Computed values

DFT (r2SCAN) gives W_Zn near the a-HfO2/a-InGaZn4O7 interface (d_int = 0.3 Å (in a-HfO2, from interface #1)) (remark: one site in one model; one charge is only metastable; includes a wider rearrangement of the stack; the same calculation in HSE06 missed its lab check) a transition level above valence band of amorphous InGaZn4O7 (+4/+3) of 2.67 eV and a transition level above valence band of amorphous InGaZn4O7 (+3/+2) of 2.69 eV.